Computed values

Formula	Case	Theory	Site spin magnetisation (Voronoi-cell integration) [electrons]
Si (silicon)	(Ag_Si–H_i) defect complex, charge +1, spin 1/2, about C1 symmetry, nucleus: Si with 4 Si at 2.35 to 2.36 Å, 3.75 Å from the atom with the most spin	PBEsol on HSE06 geometries	0.033